At the DFT-r2SCAN level, NiCuAg$_3$ (Cm, #8) shows an average distance between Cu and its 12 nearest neighbours of 2.742 angstrom and an average distance between Ag and its 12 nearest neighbours of 2.758 angstrom.